First-principles data

clean copper (110) surface, ordered monolayer of the carboxylic acid C19H38O2 (R-COOH → RCOO* + ½ H2, R = octadecyl), molecular coverage 3.72 nm⁻², 1 per periodic cell by optB88-vdW on rev-vdW-DF2 geometries (remark: this kind of calculation missed its lab check; such changes were mostly too negative; noisy by about 0.05 eV; a thicker slab binds a little more weakly) -> work function change upon coating -0.28 eV
complexation equilibrium [Bi(C2H5NO2)(OH)(H2O)3]²⁺ + C2H4NO2⁻ ⇌ [Bi(C2H4NO2)2(H2O)3]⁺ + H2O in water, ligand, in any protonation state: glycinate by PBE0-D3(BJ)/SMD//B3LYP-D4 with no outer waters (remark: the same calculation in ωB97M-V/SMD missed its lab check; the method's mean absolute error on like measurements is 10.0 log units) -> log10 of the association constant at 25 °C 14.7
theta-aluminum(III) oxide, H_i-H_i associate, charge +1, spin 1/2, about C1 symmetry, nucleus: H with 1 O at 0.97 Å, part of the defect, 2.94 Å from the atom with the most spin by PBEsol on HSE06 geometries (remark: this charge is never the stable one) -> ¹H Fermi contact coupling 0.04 MHz, T(¹H) (A∥ = A_iso + 2T) 2.10 MHz, Voronoi spin population of the atom -0.001 electrons
c-boron nitride, C_N-C_N associate, charge -1, spin 1/2, about C2v symmetry, nucleus: N with 4 B at 1.55 to 1.58 Å, 2.56 Å from the atom with the most spin, mean of 4 alike by r2SCAN on HSE06 geometries -> ¹⁴N nuclear quadrupole coupling constant -0.23 MHz, Voronoi spin population of the atom 0.012 electrons